Simulation summary

We ran DFT-r2SCAN on niobium iron antimonide [F-43m] (-3% biaxial strain in the (001) plane) and found that its calculated density is 9.018 g/cm³, its mean NN distance is 2.530 Å, its distance from niobium to the closest atom in its first coordination shell is 2.530 Å, its maximum first-shell bond length around niobium is 2.530 Å and its εzz (z normal to the (001) plane) is 1.915 %.
When Ga2GeTe4 [C2/m] is calculated with DFT-PBEsol, the heat of formation is -0.13 eV atom⁻¹.
We ran DFT-PBEsol on MgCd3S3Se [Cm] and found that its direction-averaged hole mass mh (harmonic mean) is 0.333 m₀, its G_VRH is 16.91 GPa, its Hill-averaged Young's modulus is 46.20 GPa, its ν_VRH is 0.366, its polycrystalline longitudinal sound velocity is 4.232 km/s and its polycrystalline shear wave velocity is 1.947 km/s.
We ran rVV10 on LuIn2Al [P4/mmm] and found that its heat of formation is -0.26 eV atom⁻¹.
We ran rev-vdW-DF2 on InPt2Si2 [C2/m] and found that its lowest Γ-point phonon frequency excluding acoustic modes (imaginary reported as negative) is 63.88 cm^-1.
We ran DFT-PBEsol on half-Heusler ZrPdSn and found that its bulk modulus K is 133 GPa.
When Cd2Sc3InO8 [R-3m] (-2.4% biaxial strain in the (0001) plane) is calculated with SevenNet-0 (machine-learned potential), the total energy per atom referenced to zero strain is 11.08 meV per atom and the avg. in-plane stress (+ = tension) is -5.492 GPa.
We ran HISS+SOC on sodium hexachloroplumbate [P-3m1] and found that its mean atomic volume is 33.3 Å^3/atom.
When NbNi2Al3 [P4/mmm] is calculated with GAM, the bulk modulus K is 156 GPa.
We ran PET-OMAD-S (machine-learned potential) on Sr3Ga2SnSi [Imm2] (remark: without LO-TO splitting) and found that its highest Γ-point phonon frequency is 277 cm^-1.
We ran MACE-MPA-0 (machine-learned potential) on Cu2STe [P-4m2] and found that its G_VRH is 15.24 GPa, its Hill-averaged Young's modulus is 42.21 GPa, its elastic stiffness constant C11 is 74.81 GPa, its elastic stiffness constant C12 is 45.62 GPa, its elastic stiffness constant C13 is 56.85 GPa and its elastic stiffness constant C33 is 86.93 GPa.
We ran rVV10 on SnSbSe3 [R-3] and found that its G_VRH is 13.70 GPa, its Hill-averaged Young's modulus is 35.78 GPa, its elastic stiffness constant C11 is 66.95 GPa, its elastic stiffness constant C12 is 24.29 GPa, its elastic stiffness constant C13 is 18.56 GPa and its elastic stiffness constant C33 is 35.38 GPa.
When LaNiAl [P-62m] is calculated with WC, the average DOS within approximately ±0.2 eV of the Fermi level is 0.747 states/eV per atom.
We ran DFT-PBEsol on HfIrCu [Cmcm] (-0.8% biaxial strain in the (010) plane) (remark: without LO-TO splitting) and found that its highest Γ-point phonon frequency is 250 cm^-1.
When Ti2Si3C5 [P3m1] is calculated with OFR2, the calculated E_gap is 0.85 eV.
We ran DD-RSH-CAM on Ba2GaO3Cl [P4/nmm] and found that its calculated minimum vertical band gap is 5.216 eV.